Calculated properties

1. amorphous HfO2 with 6.7 F atoms/nm², surface Hf atom (bonded to 7 O, and to F of the adsorbate; 3.7 Å below the adsorbate-free surface's top heavy atom) beside intact adsorbed ClF3, coverage 0.84 per nm²: HSE06 ΔSCF on r²SCAN+rVV10 geometries (remark: its lab check passed, but had no case like this; one small patch, and a learned potential made the glass; the surface is metastable, as it has a lower form; partly dissociated, with a bond stretched by over 18%; at best metastable, as a reacted form is lower; less sure for a transition metal in a compound) XPS chemical shift of Hf 4f7/2 from the substrate component 0.62 eV